DFT results

[r²SCAN+rVV10//rev-vdW-DF2] atomic H adsorbed on Al-terminated D023-ZrAl3(110) (remark: the same calculation in rev-vdW-DF2 missed its lab check): formation energy (against H2(g)) = -0.32 eV
[r²SCAN+rVV10] benzotriazole adsorbed on bare monoclinic HfO2(-111), coverage 0.76 per nm², intact (remark: at best metastable, as a reacted form is lower in r2SCAN+rVV10): net Bader charge on the adsorbate = 0.08 e, vacuum level shift on adsorption = -1.34 eV
[PW6B95-D3(BJ)//ωB97X-D3(BJ)] vapor-phase ligand metathesis of ZrHCl3 with SiH4 giving ZrH2Cl2 and SiH3Cl (remark: not checked against measurements; the saddle lies below the separated products): activation enthalpy at 298 K (from separated reactants, singlet path) = 86.1 kJ/mol
[LDA] perovskite SrZrO3 with 1 N for O and 1 F for O in 8 formula units, lowest arrangement found, stress-free, space group P1, pseudocubic axes a ≤ b ≤ c (remark: not checked against measurements): lattice constant a = 4.043 Å, lattice constant b = 4.053 Å, lattice constant c = 4.092 Å, volume per formula unit = 67.04 Å³, mean bond angle at the anions that join octahedra = 153.8 degrees, largest deviation of a cell angle from 90° = 0.6 degrees
[RPBE//rev-vdW-DF2] O3 on ruthenium(0001) with a chd precoverage of 1.9 per nm², 1.59 nm² cell, chd: 1,3-cyclohexadiene (remark: the same calculation in rev-vdW-DF2 missed its lab check on clean surfaces; includes a transfer of charge that depends on the cell, and is probably overstated; an adsorbed state may be short-lived; only a state on top of the layer, and a chemisorbed one may have been missed; it may split as it lands): adsorption energy (negative if bound) = -0.64 eV
[DD-PBE0 on HSE06 geometries] zircon-type ZrSiO4, hydrogen-lanthanum pair (H_i–La_Zr), charge +2, spin 1, about C1 symmetry, nucleus: Zr with 8 O at 2.05 to 2.31 Å, 8.31 Å from the atom with the most spin (remark: the defect's images may have set the spin's place): quadrupole coupling eQVzz/h of ⁹¹Zr = -27.1 MHz, net spin on the atom (in its Voronoi cell) = -0.014 electrons
[r²SCAN with semicore states] amorphous Ga-Zn-O with Ga:Zn = 1:1, Zn atom (bonded to 4 O at 1.91 to 2.05 Å), defect-free, quenched sample 3 (remark: such values missed their lab check; a learned potential made the glass): quadrupole coupling C_Q of ⁶⁷Zn = -25.3 MHz
[DD-PBE0 on HSE06 geometries] sinoite (disilicon dinitride oxide), fluorine-boron pair (FO–BSi), charge -1, spin 1/2, about C1 symmetry, nucleus: N with 3 Si at 1.69 to 1.91 Å, 1.91 Å from the atom with the most spin (remark: this charge is never the stable one): isotropic ¹⁴N hyperfine coupling a = 78.9 MHz, axial ¹⁴N hyperfine coupling b (A∥ = a + 2b) = 4.49 MHz, quadrupole coupling eQVzz/h of ¹⁴N = -2.12 MHz, net spin on the atom (in its Voronoi cell) = 0.118 electrons
[ωB97X-D3(BJ)] intermediate complex in the gas-phase protolytic reaction between Ta(OH)3Br2 and H2O forming Ta(OH)4Br and HBr, singlet, whose only reacting bonds are the old H-O and the new Ta-O: Ta-Br distance (bond that the reaction breaks) = 3.68 Å, Ta-Br Mayer bond order (bond that the reaction breaks) = 0.14, H-O distance (bond that the reaction breaks) = 1.03 Å, H-O Mayer bond order (bond that the reaction breaks) = 0.76, Ta-O distance (bond that the reaction forms) = 2.18 Å, Ta-O Mayer bond order (bond that the reaction forms) = 0.52
[rev-vdW-DF2] amorphous InGaZnO4 surface with 6.9 OH groups per nm², band of the bend of OH bonded to Ga and W (the 3rd highest in wavenumber of 3 such; one mode per cell) at the reacting site after the step O-WF5* + H2O → O-WF4(OH)* + HF (earlier: WF6 binds at O-H and loses F as HF), 1.2 nm² cell (remark: not checked against measurements; one small patch, and a learned potential made the glass; the product may have lower forms): infrared intensity (per cell, field normal to the surface) = 11 km/mol
[PBEsol] YAl [Cmcm], randomly distributed Y vacancies, 6.2 per 100 lattice sites, or 12% of the Y sites (remark: even the perfect host changes shape in PBEsol, so it may not keep this structure; the lattice partly rebuilt itself on relaxing; a cell changed shape, which a film might not allow): root-mean-square displacement of the atoms from their lattice sites = 0.66 Å, largest principal strain against the perfect crystal at equal volume (in any cell, uncertain by up to 2 points) = 14.4 %
[HSE06] α-quartz silica [P3_221], sodium-hafnium pair (Na_i–Hf_Si), charge 0, spin 1/2, about C1 symmetry, nucleus: Na with 6 O at 2.12 to 2.47 Å, part of the defect, 3.2 Å from the atom with the most spin (remark: this charge is never the stable one; the isotropic part lacks core polarization): isotropic ²³Na hyperfine coupling a = 16.6 MHz, axial ²³Na hyperfine coupling b (A∥ = a + 2b) = 0.54 MHz
[HSE06] beta-Ga2O3 [C2/m], Re on Ga's site, on the Ga site with 6 O neighbours at a mean 2.00 Å, net spin 2 μB at charge +2 and 3 μB at charge +1 (remark: such values missed their lab check): emission width at 0 K (electron capture at charge +2) = 0.57 eV
[PBEsol on HSE06 geometries] diamond cubic silicon [Fd-3m], zinc-selenium pair (ZnSi–SeSi), charge +1, spin 1/2, about Cs symmetry, nucleus: Si with 4 Si at 2.35 to 2.36 Å, 3.8 Å from the atom with the most spin, mean of 2 alike, the higher in isotropic coupling's size of 2 such (remark: probably depends on the cell's size; the isotropic part lacks core polarization): isotropic ²⁹Si hyperfine coupling a = -4.49 MHz, axial ²⁹Si hyperfine coupling b (A∥ = a + 2b) = -2.45 MHz
[HSE06] Aurivillius-phase strontium bismuth tantalate [Cmc2_1], iridium incorporated on the tantalum sublattice (IrTa) (remark: spin-orbit coupling matters here, and is left out; less sure for a partly filled d or f shell; the carriers may be the host's own; a charge may not be stable; the host's gap is unsure): transition level above valence band (+4/+1) = 0.61 eV, transition level below conduction band (+4/+1) = 3.15 eV
[r2SCAN] alpha-Al2O3 [R-3c], Ge on Al's site next to Si on Al's site, charge -2, C3 symmetry, atom: the defect's Si, with 3 O and 1 Ge as neighbours: on-site force constant (stiffest axis, with all other atoms held) = 48.2 eV/Å², on-site force constant (middle axis, with all other atoms held) = 48.1 eV/Å², on-site force constant (softest axis, with all other atoms held) = 32.0 eV/Å²
[optB88-vdW on rev-vdW-DF2 geometries] pristine tetragonal W2N (001), isostructural with β-Mo2N, ordered monolayer of the phosphonic acid C8H19O3P (R-PO(OH)2 → RPO3H* + ½ H2, R = octyl), 3.64 molecules per nm², 2 per cell (remark: not checked against measurements; the uncoated surface has a lower, rebuilt form): reaction energy per molecule (from the uncoated surface and the gas, negative if favourable) = -4.39 eV
[HSE06] wurtzite aluminum nitride, titanium-lithium pair (TiAl–LiAl), charge +1, spin 1, about C1 symmetry, nucleus: Al with 4 N at 1.86 to 1.89 Å, 1.89 Å from the atom with the most spin (remark: the ground state is unsure; the isotropic part lacks core polarization): principal ²⁷Al hyperfine value (smallest in size) = -12.4 MHz, principal ²⁷Al hyperfine value (middle in size) = -13.8 MHz, principal ²⁷Al hyperfine value (largest in size) = -14.1 MHz
[HSE06] N dangling bond backed by two Al and one Ga, with the N replaced by S, near the SiO2/polar Al0.25Ga0.75N interfaces, 1.0 Å into the Al0.25Ga0.75N from interface 2, the N face, (000-1), of Al0.25Ga0.75N against SiO2 (remark: one site in one model; the defect moves or rebonds away from this site; this method missed its lab check): transition level above valence band of Al0.25Ga0.75N (+2/+1) = 0.00 eV
[PBE0-D3(BJ)//ωB97X-D3(BJ)] gas-phase dissociative electron attachment e⁻ + Rh(iPr-amd)(C2H4) → Rh(C2H4)⁻ + iPr-amd, iPr-amd: N,N'-diisopropylacetamidinato (remark: not checked against measurements): thermochemical threshold energy at 0 K = 2.65 eV
[HSE06] C replacing O near the interface of an amorphous HfO2 layer on amorphous In3GaZn2O8, 2.5 Å into the amorphous In3GaZn2O8 from interface 1 (remark: one site in one model; a metastable level; the glass itself may hold the carrier; includes a wider rearrangement of the stack; its depth differs with its charge; this method missed its lab check): transition level above valence band of amorphous In3GaZn2O8 (+3/+2) = 1.90 eV
[rev-vdW-DF2] reaction 12 ScSi(s) + [Sc(N(CH3)2)3]2(g) → 8 ScH2(s) + 6 ScN(s) + 12 SiC(s) + 10 H2(g) (remark: this method missed its lab check, putting depositions too far uphill): electronic reaction energy = -18.62 eV, reaction free energy with each gas at 1 bar (200 °C) = -25.18 eV, reaction free energy with each gas at 1 bar (300 °C) = -25.76 eV, reaction free energy with each gas at 1 bar (400 °C) = -26.37 eV
[r²SCAN+rVV10 on rescaled rev-vdW-DF2 geometries] subsurface interstitial N under the Al/Rh-terminated RhAl(110) surface, the most weakly bound atom of an adsorbed layer of 5.3 N atoms/nm² (4 per cell), with the others left on the surface, most stable site up to 2.15 Å deep (remark: the same calculation in rev-vdW-DF2 missed its lab check on pure metals; reference state: metastable, as a structure with two adatoms bonded lies lower): energy relative to N on the surface = 1.06 eV
[r²SCAN+rVV10] rutile cell of 16 TiO2 formula units with 1 Ti replaced with Y and 1 Li inserted interstitially, lowest arrangement found, stress-free, space group P1, the ideal rutile cell's axes a ≤ b (remark: this method missed its lab check; the rutile cell can't hold a distortion that may lower it; undoped rutile TiO2 comes out much too soft): soft-mode frequency along a = 63 cm-1, soft-mode frequency along b = 107 cm-1, soft-mode frequency along c = 102 cm-1, soft-mode share of the ionic permittivity along a = 0.10, soft-mode share of the ionic permittivity along b = 0.15, soft-mode share of the ionic permittivity along c = 0.17